GGA-PBEsol run on MgRh2Ni in I-4m2, neutral Mg-on-Rh antisite (site 1 of 2), 32-atom cell, from the pure elements finished: formation energy = -0.29 eV